Calculated properties

Q: What does r2SCAN+rVV10 give for the IrO<sub>2</sub>/o-Hf<sub>0.5</sub>Zr<sub>0.5</sub>O<sub>2</sub>/IrO<sub>2</sub> stack in short circuit ((001)-oriented Pca2_1 film, O-terminated (100) electrodes) (10 cation planes thick, ordered alloy, rutile IrO2 strained to fit the film, abrupt single-domain model, polarization counted from cubic fluorite, planes counted from the interface that the polarization points away from) (remark: not checked against measurements; the film became distorted at an interface)?
A: The layer-averaged cation Bader charge (cation layer 1) is 2.65 e, the layer-averaged cation Bader charge (cation layer 2) is 2.67 e, the layer-averaged cation Bader charge (cation layer 3) is 2.67 e, the layer-averaged cation Bader charge (cation layer 4) is 2.67 e, the layer-averaged cation Bader charge (cation layer 5) is 2.67 e and the layer-averaged cation Bader charge (cation layer 6) is 2.67 e.